Compound & Symmetry & Case & Theory & Remark & Frequency below which heat is carried in 100 nm grains (50%) [cm-1] & Frequency below which heat is carried in 100 nm grains (90%) [cm-1] \\
\hline
BaP2SrZn & Cmc2_1 & for T = 600 K & r2SCAN+rVV10 & - & 46 & 147 \\
CdO14P4V2 & P-1 & for T = 300 K & r2SCAN+U & - & 117 & 387 \\
Cs2PaSe6Y2 & C2/m & for T = 300 K & r2SCAN+rVV10 & - & 44 & 164 \\
AgInSiSe4 & I-4 & at 600 K & r2SCAN+rVV10 & - & 29 & 61 \\
Mg8Mn3O11 & R-3m & for T = 300 K & r2SCAN+U & - & 213 & 378 \\
ThAgPO & P4/nmm & at 300 K & r²SCAN & These force constants put the top of the spectrum at 499 cm⁻¹, where frozen waves give 563, so the fit is doubtful & 88 & 341 \\
Ca2BiInO6 & P21/c & at 300 K & r²SCAN & - & 66 & 309 \\
AlCaGaSe4 & P4/nbm & for T = 600 K & r2SCAN+rVV10 & - & 56 & 183 \\
sodium indium double tungstate & P2/c & for T = 600 K & r²SCAN & - & 63 & 317 \\
Cu2NiSnO4 & P2/m & at 300 K & r2SCAN+U & - & 103 & 229 \\
ErNaSe2 & R-3m & for T = 300 K & r²SCAN & - & 69 & 145 \\
B6CrO18Sr6Y & R-3 & for T = 600 K & r2SCAN+U & - & 57 & 184 \\
Ba4CoO12Re2 & R-3m & for T = 300 K & r2SCAN+U & - & 67 & 341 \\
InP3Sr3 & Pnma & for T = 300 K & r2SCAN+rVV10 & - & 54 & 129 \\
thiospinel Co2MnS4 & - & for T = 300 K & r²SCAN & - & 99 & 238 \\
KNaSe & Pnma & for T = 300 K & r2SCAN+rVV10 & - & 52 & 105 \\